Computed values

Compound	Case	Theory	Remark	log10(k_forward [s⁻¹]), ZPE included, at 125 °C	log10(k_forward [s⁻¹]), ZPE included, at 400 °C
Ge•(Si₂Ge) dangling bond near the relaxed Si0.5Ge0.5(001)/SiO2 boundary	0.9 Å into the Si0.5Ge0.5 from interface 1, total charge 0, reaction: Ge-H → H in one of that atom's back bonds	RPBE + transition-state theory with a kT/h prefactor	one path at one site in one model; the same calculation in HSE06 missed its lab check	-4.9	2.6
Si dangling bond back-bonded to two C and one O near the SiO2/3C-SiC(001) interface	0.8 Å into the 3C-SiC from interface 1, total charge 0, reaction: Si• + H2O → Si-OH + H	r²SCAN + transition-state theory with a kT/h prefactor	one path at one site in one model; the bonds that change differ from those named; a higher saddle may be missing; more than one step, with one saddle converged; not checked against measurements	-13.8	-2.7